Computed values

When Pb4CdTe3Se2 (C2/m) is calculated with r2SCAN, the formation energy from the elements is -0.54 eV per atom. We ran r2SCAN on HfSnS2Te2 (P3m1) (remark: doubtful: it includes the strain energy of another functional's geometry) and found that its formation energy from the elements is -0.72 eV per atom. We ran HSE06 on Ga3PSb2 (Pmm2) (remark: doubtful: it includes the strain energy of another functional's geometry) and found that its formation energy from the elements is -0.29 eV per atom. When HfZrTiS6 (P3m1) is calculated with LDA (remark: doubtful: it includes the strain energy of another functional's geometry), the formation energy from the elements is -1.59 eV per atom. We ran RPA@r²SCAN on VB3 (R-3m) and found that its formation energy from the elements is -0.35 eV per atom. We ran PET-OMat-S (machine-learned potential) on TiAuAl (P63/mmc) and found that its formation energy from the elements is -0.53 eV per atom. When Al8P7As (P3m1) is calculated with r2SCAN, the formation energy from the elements is -0.73 eV per atom. We ran r2SCAN on HfZrPd2Cu2Al2 (P-4m2) and found that its formation energy from the elements is -0.62 eV per atom.